Calculations on (Al_Hf, V_O) defect pair at the 180° domain wall parallel to (100) in the polar orthorhombic Pca2₁ phase of Hf₀.₅Zr₀.₅O₂ (tetragonal distortion pattern retained, polar layers in registry, alternating cation planes along [001], q = +1, defect pair at fractional coordinates (0, 0, 0) and (0.25, -0.25, -0.25) of the nonpolar parent, 3-coordinate O site, 51 Å² of wall per pair) with HSE06 on r2SCAN+rVV10 geometries (remark: not checked against measurements; uncorrected for its images' field, which can attract the wall) yield a size of its energy difference between the two domains of 0.547 eV.

With LDA on r2SCAN+rVV10 geometries, we obtain for (Y_Hf, V_O) defect pair at the 180° domain wall parallel to (010) in the polar orthorhombic Pca2₁ phase of HfO₂ (for a complex in the +1 charge state at (0, 0, 0) and (-0.25, -0.25, 0.25) of the nonpolar parent cell, 3-fold oxygen site, one complex per 53 Å² of Pbca-like wall, tetragonal distortion inverted, polar layers in registry) (remark: not checked against measurements; uncorrected for its images' field, which can attract the wall; the defect changes its form as the wall passes) a size of its energy difference between the two domains of 0.000 eV.

With r2SCAN on r2SCAN+rVV10 geometries, we obtain for an interstitial O at the 180° domain wall on (010) in polar orthorhombic (Pca21) HfO2 (with the tetragonal pattern reversed and the polar layers in register, which is locally Pbca, charge -2, defect at (0, 0, 0.5) of the non-polar parent's cell, one defect per 53 Å² of wall) (remark: not checked against measurements; the defect partly reverses its neighbours; the defect changes its form as the wall passes; uncorrected for its images' field, which can attract the wall) a size of its energy difference between the two domains of 0.000 eV.

Calculations on Y in place of Hf at the head-to-tail 90° domain wall on (011) in polar orthorhombic (Pca21) Hf0.5Zr0.5O2 (a twin that exchanges b and c, by the operation (a,c,b), cations ordered in planes that alternate along a, charge -1, defect at (0, 0, 0) of the non-polar parent's cell, one defect per 75 Å² of wall) with PBEsol on r2SCAN+rVV10 geometries (remark: not checked against measurements; the periodic cell distorts the wall's potential step; uncorrected for its images' field, which can attract the wall) yield a size of its energy difference between the two domains of 0.001 eV.

With r2SCAN on r2SCAN+rVV10 geometries, we obtain for (Al_Hf, V_O) defect pair at the 180° domain wall parallel to (010) in the polar orthorhombic Pca2₁ phase of HfO₂ (for a complex in the +1 charge state at (0, 0, 0) and (-0.25, -0.25, -0.25) of the nonpolar parent cell, 3-fold oxygen site, one complex per 53 Å² of Pbca-like wall, tetragonal distortion inverted, polar layers in registry) (remark: not checked against measurements; the defect partly reverses its neighbours; the defect changes its form as the wall passes; uncorrected for its images' field, which can attract the wall) a size of its energy difference between the two domains of 0.232 eV.

Calculations on a vacancy on the O sublattice at the 180° ferroelectric domain wall on (100) in polar orthorhombic (Pca2₁) Hf₀.₅Zr₀.₅O₂ (with the tetragonal pattern reversed and the polar layers in register, cations ordered in planes that alternate along c, charge +2, defect at (0.25, 0.75, 0.25) of the non-polar parent's cell, 3-fold O site, one defect per 51 Å² of wall) with PBEsol on r2SCAN+rVV10 geometries (remark: not checked against measurements; uncorrected for its images' field, which can attract the wall) yield a size of its energy difference between the two domains of 0.011 eV.

Calculations on La_Hf at the 180° domain wall on (100) in polar orthorhombic Hf₀.₅Zr₀.₅O₂ (space group Pca2_1) (with the tetragonal pattern reversed and the polar layers in register, cations ordered in planes that alternate along c, charge -1, defect at (0, 0, 0) of the non-polar parent's cell, one defect per 51 Å² of wall) with PBEsol on r2SCAN+rVV10 geometries (remark: not checked against measurements; uncorrected for its images' field, which can attract the wall) yield a size of its energy difference between the two domains of 0.002 eV.